Calculated properties

1. Al5GaN6 (P31m, #157), (10-10) surface plane, slab thickness = 14.1 Å: r2SCAN+D4 ionisation energy 6.02 eV
2. FeAg (P4/mmm, #123): DFT-PBEsol magnetic moment per atom 1.41 μ_B/atom
3. Cd5HgS6 (P3m1), neutral Cd vacancy (site 3 of 5), 36-atom cell: DFT (r2SCAN) mean outward displacement of first-shell atoms from the defect site -0.110 Å, maximum change in position of a host atom 0.177 Å
4. φ-AgIn2 (I4/mcm), (101) surface, 6.7 Å film: DFT (r2SCAN) E_surf 0.55 J m-2